Compound & System & Method & Remark & Result \\
\hline
fluorinated wurtzite ZnO(0001), with 5.6 bridging F per nm², after replacing 3.7 O per nm² by 2 F each & 1.08 nm² cell & r2SCAN+rVV10 & from a provisional projection; the polar slab has an unscreened field & ⟨ICOHP⟩ of F–Zn bonds for an added F atom bound to 4 Zn with at least one of them over 0.6 Å higher than itself -0.88 eV; mean ICOBI per F–Zn bond for added F coordinated to 4 Zn and lying more than 0.6 Å below at least one of them 0.09 \\
initially bare amorphous InGaZnO4, after replacing 7.7 O per nm² by 2 F each & 1.16 nm² cell & r2SCAN+rVV10 & a rebuilt layer, which a real surface needn't reach; from a provisional projection; one patch of a glass that a learned potential made & mean F-Zn ICOHP (added F bonded to 1 Ga and 1 Zn) -1.23 eV; mean F-Zn bond order ICOBI (added F bonded to 1 Ga and 1 Zn) 0.14; mean F-Ga ICOHP (added F bonded to 1 Ga and 1 Zn) -5.69 eV; mean F-Ga bond order ICOBI (added F bonded to 1 Ga and 1 Zn) 0.49 \\